Computed values

According to r²SCAN, a NbCr2/InAlP2(110) stack has a γ_int of 0.33 J m-2.